DFT results

| crystal | symmetry | case | method | lattice constant a [Å] | lattice constant c [Å] | mean distance from the doped site to its 6 nearest neighbours [Å] | change in volume per atom [%] |
|---|---|---|---|---|---|---|---|
| Hf3ZrC4 | R-3m | Ta on the Hf site (Ta_Hf) (site 2 of 2), substituted fraction x = 1/12 | PBE | 3.288 | 32.23 | 2.279 | -0.815 |